First-principles data

compound  space group  case  functional  remark  result
tetragonal GaAgS2  -  -  r²SCAN+SOC  -  undoped Seebeck coefficient with scattering by density of states (900 K) -846 μV/K
SnAgLa3S7  P63  electrons in the conduction band  r²SCAN+SOC  -  Seebeck coefficient at 300 K (doping 1e+18 per cm³) -652 μV/K; Seebeck coefficient at 300 K (doping 1e+19 per cm³) -454 μV/K; Seebeck coefficient at 300 K (doping 1e+20 per cm³) -262 μV/K; Seebeck coefficient at 300 K (doping 1e+21 per cm³) -80 μV/K
SnP2S6  R3  -  r²SCAN+rVV10 and r²SCAN  signs depend on the cell's orientation  piezoelectric stress coefficient (e11) 0.01 C/m²; piezoelectric stress coefficient (e14) -0.07 C/m²; piezoelectric stress coefficient (e15) 0.01 C/m²; piezoelectric stress coefficient (e22) -0.09 C/m²; piezoelectric stress coefficient (e31) -0.01 C/m²; piezoelectric stress coefficient (e33) 0.02 C/m²
VAgP2S6  P2/c  -  r²SCAN+rVV10 and PBEsol+U  -  highest polar longitudinal frequency 653 cm-1